Calculated properties

1. a-SiO2 in the dried state (surface concentration of free OH: 1.4/nm²) with Si sites that are strained and exposed, (cyclopentadienyl)tris(dimethylamido)hafnium adsorbed, 1.45 nm² cell: transition-state theory on rev-vdW-DF2//r2SCAN+rVV10 (remark: not checked against measurements; one patch of a glass that a learned potential made; the adsorbed molecule has a nearly broken bond; the slab has a lower form) Arrhenius activation energy of molecular desorption (250 °C) 3.00 eV, log10 of the rate constant of molecular desorption in s⁻¹ (150 °C) -12.5, log10 of the rate constant of molecular desorption in s⁻¹ (250 °C) -5.7, log10 of the rate constant of molecular desorption in s⁻¹ (350 °C) -1.0, log10 of the rate constant of molecular desorption in s⁻¹ (450 °C) 2.3
2. clean (100)-oriented TiN surface, tetrakis(dimethylamido)molybdenum adsorbed on a full inhibitor layer of acetic acid (bound by AcOH → C2H3O2* + ½ H2; 5.6 per nm²), less one molecule per cell,, 1.78 nm² cell: transition-state theory on rev-vdW-DF2//r2SCAN+rVV10 (remark: not checked against measurements; its electronic state is in doubt; with estimated vibrations) Arrhenius activation energy of molecular desorption (250 °C) 0.80 eV, log10 of the rate constant of molecular desorption in s⁻¹ (150 °C) 9.1, log10 of the rate constant of molecular desorption in s⁻¹ (250 °C) 11.0, log10 of the rate constant of molecular desorption in s⁻¹ (350 °C) 12.2
3. a-Si3N4 with 4.3 NH2/nm² and 4.3 NH/nm², HfCl4 adsorbed on a full inhibitor layer of dichlorodimethylsilane (bound by SiMe2Cl2 + H* → SiC2H6Cl* + HCl; 2.6 per nm²), less one molecule per cell,, 1.16 nm² cell: transition-state theory on rev-vdW-DF2//r2SCAN+rVV10 (remark: not checked against measurements; one patch of a glass that a learned potential made; the slab has a lower form; with estimated vibrations) Arrhenius activation energy of molecular desorption (250 °C) 1.39 eV, log10 of the rate constant of molecular desorption in s⁻¹ (150 °C) 2.2, log10 of the rate constant of molecular desorption in s⁻¹ (250 °C) 5.4, log10 of the rate constant of molecular desorption in s⁻¹ (350 °C) 7.5
4. bare Mo(110), MoO2Cl2 adsorbed on a full inhibitor layer of acetylacetone (enol) (bound by Hacac → C5H7O2* + ½ H2; 3.3 per nm²), 1.54 nm² cell: transition-state theory on optB88-vdW//r2SCAN+rVV10 (remark: not checked against measurements; the adsorbed precursor is ionized, so this holds only at about one per cell; with estimated vibrations) Arrhenius activation energy of molecular desorption (400 °C) 0.68 eV, log10 of the rate constant of molecular desorption in s⁻¹ (250 °C) 9.8, log10 of the rate constant of molecular desorption in s⁻¹ (400 °C) 11.3, log10 of the rate constant of molecular desorption in s⁻¹ (550 °C) 12.2